hybrid DFT (HSE06) run on free-standing single layer of 1T-SnS2 with one adsorbed nickel atom (remark: a charge is only barely stable) finished: lowest-energy charge state for a mid-gap Fermi level = 1 e, highest stable charge state = 2 e, q_min (stable charge states) = 0.00 e
r²SCAN+rVV10 run on substrate-free Hf0.5Zr0.5O2 film 5 cation layers thick, cut parallel to the (-111) plane of the monoclinic P21/c crystal, alternating Hf and Zr planes, 1 HF adsorbed per 44 Å² cell on each surface (remark: not checked against measurements; sensitive to the arrangement of H; the k-mesh can miss a band edge) finished: IE (higher-E_vac face) = 6.90 eV, IP (surface with the lower vacuum level) = 6.82 eV, EEA on the high-vacuum-level side of the film = 2.47 eV, electron affinity of the surface with the lower vacuum level = 2.39 eV, calculated E_gap (counting any surface states) = 4.4 eV
ωB97M-V//r²SCAN+rVV10 run on HexSH adsorbed on 4H-SiC(0001), with one OH on each top Si atom, non-dissociative adsorption, θ = 0.56 nm⁻² (remark: not checked against measurements; an idealized termination) finished: E_slab+ads − E_slab − E_ads,free = -0.66 eV
ωB97M-V/SMD//B3LYP-D4 with no outer waters run on CH3O3S⁻ binding to [Ga(H2O)6]³⁺ in water (giving [Ga(CH3O3S)(H2O)5]²⁺ + H2O), ligand, in any protonation state: methanesulfonate (remark: this method missed its lab check; the method's mean absolute error on like measurements is 8.1 log units) finished: log10 of the association constant at 25 °C = 4.8, standard Gibbs free energy of reaction at 25 °C = -27.4 kJ/mol
DD-RSH-CAM run on ScAl7N8 (Cm), Mo on Sc's site, an ordered alloy (remark: less sure for a partly filled d or f shell) finished: (2+/3+) CTL above the VBM = 1.71 eV, (2+/3+) CTL below the CBM = 4.31 eV, (1+/2+) CTL above the VBM = 2.28 eV, (1+/2+) CTL below the CBM = 3.74 eV, (0/1+) CTL above the VBM = 4.48 eV, (0/1+) CTL below the CBM = 1.53 eV
r²SCAN-D4/SMD//B3LYP-D4 with 12 explicit outer waters run on the aqueous equilibrium [Al(H2O)6]³⁺ + C6H4O2²⁻ ⇌ [Al(C6H4O2)(H2O)4]⁺ + 2 H2O, ligand, in any protonation state: catecholate (remark: the same calculation in ωB97M-V/SMD missed its lab check; the method's mean absolute error on like measurements is 1.9 log units) finished: log10 of the association constant at 25 °C = 17.8
DFT (r2SCAN) run on amorphous indium zinc oxide with an atomic In:Zn ratio of 1:1, Zn atom (bonded to 4 O; 2.00 Å from the defect) at an O vacancy (charge 0; the missing O was bonded to 2 In and 1 Zn; nearest metals In at 1.7 Å, Zn at 2.0 Å, In at 2.2 Å, In at 3.1 Å and Zn at 3.8 Å) (remark: such values missed their lab check; a learned potential made the glass) finished: ⁶⁷Zn C_Q = -23.1 MHz, quadrupolar asymmetry = 0.41
optB88-vdW//rev-vdW-DF2 run on step in which adsorbed RhCl(PF3)2 and adsorbed B react to give adsorbed Rh(PF3)2 and adsorbed BCl on Rh(211) (remark: this method puts whole depositions too far uphill; a bond is so stretched that an adsorbate may be little more than its pieces) finished: reaction energy E_rxn, non-interacting separate adsorbates = -0.09 eV
PBEsol on r²SCAN+rVV10 geometries run on rutile TiO2 with 1 Ge for Ti in 8 formula units, (101) film clamped to the lattice of IrO2, space group P-1, the ideal rutile cell's axes (remark: not checked against measurements) finished: site-averaged aa component of the O Born effective charge tensor = -3.04 e, site-averaged b-axis Born effective charge of oxygen = -2.91 e, site-averaged BEC of O along c = -3.56 e
HSE06 on r²SCAN+rVV10 geometries run on vacancy-compensated Mg-doped Hf0.5Zr0.5O2 in the antipolar Pbca structure, 3.12% Mg on cation sites, 1.56% V_O on O sites, σ = 0, single SQS configuration, Zr16Hf15MgO63 (remark: not checked against measurements) finished: energy of the highest filled state with respect to the polar Pca2_1 phase's, with the anions as the alignment reference = -0.11 eV, conduction-band offset relative to the polar Pca21 phase (anion-aligned) = 0.07 eV
DFT (PBEsol) run on the Σ59 (553)[1-10] symmetric tilt grain boundary in fluorite NiSi2 (remark: not checked against measurements) finished: work of separation into two free surfaces = 1.65 J m-2
PBEsol ΔSCF on r²SCAN+rVV10 geometries run on monoclinic HfO2(-111) hydroxylated to 2.3 bridged and 2.3 terminal OH groups/nm², surface O atom (bonded to 3 Hf, and to Si of the adsorbate; 1.1 Å below the adsorbate-free surface's top heavy atom) beside the adsorbed product of the step O-H* + SiCl4 → O-SiCl3* + HCl, surface concentration Γ = 0.76 nm⁻² (remark: its lab check passed, but had no case like this; the product may have lower forms) finished: O 1s core-level binding energy (CLBE, from the surface's pre-adsorption vacuum level, aligned to one measured peak) = 535.78 eV, O 1s relative binding energy (substrate line set to zero) = 0.43 eV
HSE06-D3(BJ)//r²SCAN+rVV10 run on Si(100)-(2×1):H with one H per dimer atom, (1-ethyl-1,4-cyclohexadiene)(ethylbenzene)ruthenium adsorbed, 1.18 nm² periodic slab model (remark: not checked against measurements) finished: adsorption energy for molecular (undissociated) adsorption, negative if favorable = -0.78 eV
DFT (r2SCAN) run on interstitial H in amorphous In-Ga-Zn-O with an In:Ga:Zn atomic ratio of 3:2:1, site-averaged, O coordination: 1 In + 1 Ga + 1 Zn (remark: a learned potential made the glass; not checked against measurements) finished: energy relative to the mean O site, charge state +1 = -0.21 eV
DFT (r2SCAN) run on Ga2O3 in the amorphous phase, Ga atom (bonded to 4 O; to 5 O without the defect; 3.02 Å from the defect) at an O vacancy holding one H (charge +1; as H on metal; the missing O was bonded to 3 Ga; nearest metals Ga at 1.7 Å, Ga at 1.8 Å, Ga at 2.4 Å, Ga at 3.0 Å and Ga at 3.1 Å) (remark: not checked against measurements; a learned potential made the glass; includes a lasting rearrangement of the glass; without the cell's charged background, about 0.2 eV higher per unit of positive charge; with the core hole its sign may differ) finished: initial-state gallium 1s core-electron binding energy minus its mean value in the film without defects = 0.33 eV, initial-state ΔBE(Ga 1s) vs. the same atom without the defect = 0.40 eV
HISS run on β-silicon nitride, Mg-for-Si substitution, overall spin moment 2 μB when the defect charge is 0, 1 μB when it is -1 (remark: such values missed their lab check) finished: vertical emission energy for radiative capture of an electron by the defect in charge state 0 = 4.63 eV, Franck-Condon photoionization energy for hole release from charge 0 = 1.99 eV